First-principles data

[WOF3(OH)(H2O)]⁻ in aqueous solution, distorted octahedral, doublet / ωB97M-V/SMD//B3LYP-D4 with no outer waters / lowest Wiberg bond order from W to F 0.52 / highest Wiberg bond order from W to F 0.55 / Wiberg bond order from W to oxo 1.77 / Wiberg bond order from W to hydroxide 0.71 / Wiberg bond order from W to water 0.18